Calculated properties

ordered Sn<sub>0.1</sub>Ge<sub>0.3</sub>Si<sub>0.6</sub> (#160), (0001)-plane biaxial strain: +2.4% / HSE06 / calculated smallest direct gap 0.612 eV / energy relative to the unstrained cell 14.87 meV/atom / mean in-plane stress, positive in tension 4.287 GPa
Cl<sub>6</sub>In<sub>2</sub>RbY (#146) / HSE06 / calculated smallest direct gap 4.583 eV